First-principles data

amorphous Al2O3 with 7.2 OH per nm², reaction InCp → In* + C5H5* (InCp = (cyclopentadienyl)indium), 1.11 nm² cell, gas at 10 Pa
functional: transition-state theory on r2SCAN+rVV10
remark: this method missed its lab check on sticking probabilities; a higher saddle may lie on the way; one patch of a glass that a learned potential made; other bonds change too; the adsorbed molecule has a nearly broken bond; the product can fall back, so it assumes a further step that takes 1 s; the slab has a lower form; with estimated vibrations
log10 of the site-normalised net rate (s⁻¹) at 150 °C, parallel reactions not considered: -11.0
log10 of the site-normalised net rate (s⁻¹) at 250 °C, parallel reactions not considered: -11.3
log10 of the site-normalised net rate (s⁻¹) at 350 °C, parallel reactions not considered: -11.6
log10 of the site-normalised net rate (s⁻¹) at 450 °C, parallel reactions not considered: -11.7

clean W(110) surface, reaction [C8H17O3P]H* + HfCp(NMe2)3 → [C8H17O3P]Hf(C5H5)(NMe2)2* + HNMe2 (HfCp(NMe2)3 = (cyclopentadienyl)tris(dimethylamido)hafnium) at a full inhibitor layer of octylphosphonic acid (bound by OctPO3H2 → PC8H18O3* + ½ H2; 5.4 per nm²), less one molecule per cell,, 1.48 nm² supercell, gas pressure 10 Pa
functional: transition-state theory on r2SCAN+rVV10
remark: not checked against measurements; from a constrained structure, not a true saddle; the final products' energy is unknown; the reference layer relaxed to a lower form; with estimated vibrations
log10 of the site-normalised net rate (s⁻¹) at 150 °C, parallel reactions not considered: -86.2
log10 of the site-normalised net rate (s⁻¹) at 250 °C, parallel reactions not considered: -71.1
log10 of the site-normalised net rate (s⁻¹) at 350 °C, parallel reactions not considered: -60.8

amorphous HfO2 with 6.7 OH/nm², reaction O-H* + HfCp(NMe2)3 → O-Hf(C5H5)(NMe2)2* + HNMe2 (HfCp(NMe2)3 = (cyclopentadienyl)tris(dimethylamido)hafnium) at a full inhibitor layer of butyl(dimethylamino)dimethylsilane (bound by SiMe2(nBu)(NMe2) + H* → SiC6H15* + C2H7N; 2.5 per nm²), 1.19 nm² supercell, gas pressure 10 Pa
functional: transition-state theory on optB88-vdW//r2SCAN+rVV10
remark: not checked against measurements; from a constrained structure, not a true saddle; one patch of a glass that a learned potential made; the final products' energy is unknown; with estimated vibrations
log10 of the site-normalised net rate (s⁻¹) at 150 °C, parallel reactions not considered: -71.7
log10 of the site-normalised net rate (s⁻¹) at 250 °C, parallel reactions not considered: -59.4
log10 of the site-normalised net rate (s⁻¹) at 350 °C, parallel reactions not considered: -51.0

hydroxylated m-ZrO2(-111) slab carrying 4.5 bridging OH per nm², reaction [C4H10O3P]H* + HfCl4 → [C4H10O3P]HfCl3* + HCl at a full inhibitor layer of butylphosphonic acid (bound by BuPO3H2 + OH* → PC4H10O3* + H2O; 4.5 per nm²), less one molecule per cell,, 1.33 nm² supercell, gas pressure 10 Pa
functional: transition-state theory on HSE06-D3(BJ)//r2SCAN+rVV10
remark: not checked against measurements; a chelated product may be lower; an unconfirmed saddle; the reference layer relaxed to a lower form; with estimated vibrations
log10 of the site-normalised net rate (s⁻¹) at 150 °C, parallel reactions not considered: 0.8
log10 of the site-normalised net rate (s⁻¹) at 250 °C, parallel reactions not considered: 0.6
log10 of the site-normalised net rate (s⁻¹) at 350 °C, parallel reactions not considered: 0.5

amorphous Si3N4 with 4.3 NH2 and 4.3 NH per nm², reaction C5H9O2* + H* → tBuCOOH at a full inhibitor layer of pivalic acid (bound by tBuCOOH + NH2* → C5H9O2* + NH3; 3.4 per nm²), 1.16 nm² cell
functional: transition-state theory on rev-vdW-DF2//r2SCAN+rVV10
remark: r2SCAN+rVV10 missed its lab check on layers' densities and losses; a higher saddle may lie on the way; its edge-sharing tetrahedra may be unusually reactive; one patch of a glass that a learned potential made; the loss may only thin the layer; the slab has a lower form
log10 of the site-normalised net rate (s⁻¹) at 150 °C, parallel reactions not considered: -22.6
log10 of the site-normalised net rate (s⁻¹) at 250 °C, parallel reactions not considered: -14.9
log10 of the site-normalised net rate (s⁻¹) at 350 °C, parallel reactions not considered: -10.0
log10 of the site-normalised net rate (s⁻¹) at 450 °C, parallel reactions not considered: -6.7

amorphous SiO2 with 4.1 OH/nm², reaction O-[C5H13O2Si]* + HfCp(NMe2)3 → O-Hf(C5H5)(NMe2)2* + [C5H13O2Si]NMe2 (HfCp(NMe2)3 = (cyclopentadienyl)tris(dimethylamido)hafnium) at a full inhibitor layer of trimethoxy(propyl)silane (bound by Si(nPr)(OMe)3 + H* → SiC5H13O2* + CH4O; 2.8 per nm²), 1.45 nm² supercell, gas pressure 10 Pa
functional: transition-state theory on optB88-vdW//r2SCAN+rVV10
remark: not checked against measurements; from a constrained structure, not a true saddle; one patch of a glass that a learned potential made; the final products' energy is unknown; the slab has a lower form; with estimated vibrations
log10 of the site-normalised net rate (s⁻¹) at 150 °C, parallel reactions not considered: -48.8
log10 of the site-normalised net rate (s⁻¹) at 250 °C, parallel reactions not considered: -40.4
log10 of the site-normalised net rate (s⁻¹) at 350 °C, parallel reactions not considered: -34.7

amorphous Ta2O5 with 4.7 OH per nm², reaction O-H* + Hf(NMe2)4 → O-Hf(NMe2)3* + HNMe2 (Hf(NMe2)4 = tetrakis(dimethylamido)hafnium) at a full inhibitor layer of butanethiol (bound by BuSH + OH* → C4H9S* + H2O; 3.1 per nm²), less one molecule per cell,, 1.27 nm² cell, gas at 10 Pa
functional: transition-state theory on rev-vdW-DF2//r2SCAN+rVV10
remark: not checked against measurements; an upper limit; one patch of a glass that a learned potential made; other bonds change too; the slab has a lower form; with estimated vibrations
log10 of the site-normalised net rate (s⁻¹) at 150 °C, parallel reactions not considered: 4.1
log10 of the site-normalised net rate (s⁻¹) at 250 °C, parallel reactions not considered: 4.1
log10 of the site-normalised net rate (s⁻¹) at 350 °C, parallel reactions not considered: 4.0

clean Ru(0001) surface, reaction Ru(tmm)(CO)3 → Ru(tmm)(CO)2* + CO* (Ru(tmm)(CO)3 = tricarbonyl(trimethylenemethane)ruthenium) at a full inhibitor layer of methanesulfonic acid (bound by MeSO3H → CH3SO3* + ½ H2; 5.7 per nm²), 1.57 nm² supercell, gas pressure 10 Pa
functional: transition-state theory on optB88-vdW//r2SCAN+rVV10
remark: not checked against measurements; a structure isn't fully relaxed; an inhibitor lifts off the surface, over an unknown barrier; from a constrained structure, not a true saddle; includes a rearrangement of the surface; the final products' energy is unknown; the inhibitors move aside, over an unknown barrier; with estimated vibrations
log10 of the site-normalised net rate (s⁻¹) at 150 °C, parallel reactions not considered: -50.2
log10 of the site-normalised net rate (s⁻¹) at 250 °C, parallel reactions not considered: -40.8
log10 of the site-normalised net rate (s⁻¹) at 350 °C, parallel reactions not considered: -34.4

non-crystalline RuO2 skin on Ru(0001) carrying 3.8 OH groups per nm² (native oxide of ruthenium, modelled), reaction [C2H3O2]* + HfCl4 → Cl* + [C2H3O2]HfCl3* at a full inhibitor layer of acetic acid (bound by AcOH + OH* → C2H3O2* + H2O; 3.8 per nm²), less one molecule per cell,, 1.57 nm² supercell, gas pressure 10 Pa
functional: transition-state theory on optB88-vdW//r2SCAN+rVV10
remark: not checked against measurements; its electronic state is in doubt; one patch of a glass that a learned potential made; the product can fall back, so it assumes a further step that takes 1 s; the reference layer relaxed to a lower form; with estimated vibrations
log10 of the site-normalised net rate (s⁻¹) at 150 °C, parallel reactions not considered: -1.7
log10 of the site-normalised net rate (s⁻¹) at 250 °C, parallel reactions not considered: -1.4
log10 of the site-normalised net rate (s⁻¹) at 350 °C, parallel reactions not considered: -2.8

amorphous TiO2 with 4.1 OH per nm², reaction C3H9Si* + H2 → C3H10Si + H* at a full inhibitor layer of (dimethylamino)trimethylsilane (bound by SiMe3(NMe2) + H* → SiC3H9* + C2H7N; 3.4 per nm²), 1.46 nm² cell, gas at 10 Pa
functional: transition-state theory on r2SCAN+rVV10
remark: this method missed its lab check on layers' densities and losses; one patch of a glass that a learned potential made; with estimated vibrations
log10 of the site-normalised net rate (s⁻¹) at 150 °C, parallel reactions not considered: -24.2
log10 of the site-normalised net rate (s⁻¹) at 250 °C, parallel reactions not considered: -19.1
log10 of the site-normalised net rate (s⁻¹) at 350 °C, parallel reactions not considered: -15.6
log10 of the site-normalised net rate (s⁻¹) at 450 °C, parallel reactions not considered: -13.1

clean Mo(110) surface, reaction Mo(MeCp)(CO)2(NO) → O* + C8H7MoNO2* (Mo(MeCp)(CO)2(NO) = dicarbonyl(methylcyclopentadienyl)(nitrosyl)molybdenum) at a full inhibitor layer of butanethiol (bound by BuSH → C4H9S* + ½ H2; 5.9 per nm²), less one molecule per cell,, 1.54 nm² supercell, gas pressure 10 Pa
functional: transition-state theory on rev-vdW-DF2//r2SCAN+rVV10
remark: not checked against measurements; from a constrained structure, not a true saddle; the inhibitors move aside, over an unknown barrier; the rate leaves out the wait in a deeper state, so may be far too fast; the top may be a constrained point on the way into the layer; with estimated vibrations
log10 of the site-normalised net rate (s⁻¹) at 150 °C, parallel reactions not considered: -12.6
log10 of the site-normalised net rate (s⁻¹) at 250 °C, parallel reactions not considered: -10.6
log10 of the site-normalised net rate (s⁻¹) at 350 °C, parallel reactions not considered: -9.2

pristine TiN(100), reaction [C2H3O2]* + Ru(tmm)(CO)3 → [C2H3O2]Ru(tmm)(CO)2* + CO (Ru(tmm)(CO)3 = tricarbonyl(trimethylenemethane)ruthenium) at a full inhibitor layer of acetic acid (bound by AcOH → C2H3O2* + ½ H2; 5.6 per nm²), 1.78 nm² supercell, gas pressure 10 Pa
functional: transition-state theory on rev-vdW-DF2//r2SCAN+rVV10
remark: not checked against measurements; from a constrained structure, not a true saddle; the final products' energy is unknown; with estimated vibrations
log10 of the site-normalised net rate (s⁻¹) at 150 °C, parallel reactions not considered: -49.5
log10 of the site-normalised net rate (s⁻¹) at 250 °C, parallel reactions not considered: -40.5
log10 of the site-normalised net rate (s⁻¹) at 350 °C, parallel reactions not considered: -34.3